Simulation summary

1. MgZn4SeTe4 (Imm2), -2.4% uniaxial strain along [001]: PET-MAD-S 1.6+D3(BJ) (machine-learned potential) volume 27.5 Å³/atom
2. monoclinic LiAgV2O4 (P2/m): PBE energy of formation -1.75 eV/atom
3. monoclinic WCr7 (P2/m): PBE (remark: doubtful: it includes the strain energy of another functional's geometry) energy of formation 0.09 eV/atom
4. tetragonal Mn4CoPtNi2 (P4mm): PBE volume 13.0 Å³/atom
5. Ba3TaTi2O9 (P4/mmm), +2% biaxial strain in the (001) plane: r2SCAN density of states within about 0.4 eV of the Fermi level 0.200 states/eV per atom, energy relative to the unstrained cell 10.95 meV/atom, mean in-plane stress, positive in tension 6.708 GPa
6. orthorhombic WTiO4 (Cmmm): revPBE (remark: without LO-TO splitting) top optical phonon 639 cm-1
7. orthorhombic Ti2N2O (Cmc21): PBEsol (remark: doubtful) hole mass (harmonic mean over directions) 1.808 m_e
8. Ni2NCl (P-4m2): LDA (remark: doubtful: it includes the strain energy of another functional's geometry) energy of formation -0.09 eV/atom
9. trigonal LaLuY2O6 (P3m1), -0.75% equibiaxial strain in (0001): PBE strain normal to the (0001) plane 0.856 %
10. cubic copper (Fm-3m): LDA density of states within about 0.2 eV of the Fermi level 0.278 states/eV per atom, mean Fermi velocity 11.48 10⁵ m/s, shear modulus (Hill average) 68.71 GPa, Young's modulus (Hill average) 185.8 GPa, elastic constant C11 246.4 GPa, elastic constant C12 191.4 GPa; vs experiment: shear modulus = 48 GPa (bulk), Young's modulus = 130 GPa (soft), C11 = 170 GPa (fcc, single crystal, 298 K), C12 = 121 GPa (fcc, single crystal, 298 K)
11. WMo3Se3S3Te2 (Pm), +1.5% biaxial strain in the (001) plane: vdW-DF-cx calculated smallest direct gap 0.622 eV
12. B2 HfIr (Pm-3m): PBEsol volume 17.2 Å³/atom
13. rhombohedral Y4InN5 (R-3m): PET-OMat-S (machine-learned potential) (remark: without LO-TO splitting) top optical phonon 551 cm-1
14. rhombohedral ordered AlP0.5As0.5 (R3m): r2SCAN volume 21.7 Å³/atom
15. tetragonal Ba3Si4 (P42/mnm), +1.5% equibiaxial strain in (110): PBEsol calculated band gap 0.00 eV
16. WMo2 (P-3m1), -1.5% uniaxial strain along [0001]: PET-OMat-S (machine-learned potential) lowest optical phonon at the zone centre (negative if imaginary) 171.7 cm⁻¹
17. trigonal Pb3SSe2 (P-3m1): LDA (remark: without LO-TO splitting) top optical phonon 206 cm-1
18. rhombohedral In2TeP (R-3m): r2SCAN density 6.468 g/cm³, mean distance to the nearest neighbour 2.854 Å, lattice constant a 4.101 Å, lattice constant c 20.53 Å, mean distance from the P site to its 6 nearest neighbours 2.780 Å
19. cubic perovskite BTO, +5.4% [001]/[110] shear strain: PBEsol hole mass (harmonic mean over directions) 0.575 m_e
20. matlockite-type BaFI, +0.8% [100] uniaxial strain: PBEsol+D3(BJ) (remark: doubtful) hole mass (harmonic mean over directions) 0.866 m_e
21. orthorhombic Cs2Te3 (Cmc21): LDA (remark: doubtful: it includes the strain energy of another functional's geometry) energy of formation -0.78 eV/atom
22. ordered W0.5Mo0.5Se2, 2D form, both in-plane lattice constants changed by +3%: HSE06@PBE calculated band gap 1.83 eV
23. MoCTe (Cmc21): PBE+D3(BJ) lattice constant a 2.958 Å, lattice constant c 4.766 Å, density 7.914 g/cm³, mean distance to the nearest neighbour 2.200 Å
24. cubic lanthanum dialuminide (Fd-3m), in the EuAl2 lattice: PBEsol mean distance to the nearest neighbour 2.972 Å, mean distance from the La site to its 16 nearest neighbours 3.332 Å
25. alpha-gallium(III) oxide (R-3c), +1% [0001] uniaxial strain: PET-OMAD-S (machine-learned potential) energy relative to the unstrained cell 0.841 meV/atom, uniaxial stress, positive in tension 2.713 GPa
26. trigonal SiGe11 (P3m1): PBE energy of formation 0.03 eV/atom
27. tetragonal HfSi5N8 (I-4): LDA (remark: doubtful) hole mass (harmonic mean over directions) 2.149 m_e
28. triclinic Sb4O5S5 (P-1): PBE volume 23.6 Å³/atom
29. orthorhombic Sr2ScNbO6 (Amm2): PBEsol shear modulus (Hill average) 69.13 GPa, Young's modulus (Hill average) 178.1 GPa, Poisson's ratio (Hill average) 0.288, longitudinal speed of sound in a polycrystal 6.733 km/s, transverse speed of sound in a polycrystal 3.673 km/s
30. tetragonal AgTl (P4/mmm), in the AgCd lattice: RPBE (remark: doubtful) mean Fermi velocity 11.76 10⁵ m/s
31. trigonal Hg2ZnSTe2 (P3m1): PET-OMat-S (machine-learned potential) lowest optical phonon at the zone centre (negative if imaginary) 17.72 cm⁻¹
32. trigonal Al3PAsSb (P3m1): PET-OMat-S (machine-learned potential) volume 24.7 Å³/atom